Calculated properties

WMoRhCo5 (Amm2) by WC => density of states within about 0.4 eV of the Fermi level 0.871 states/eV per atom, spin polarisation near the Fermi level -2.11 %, largest spin moment on one atom 0.359 μB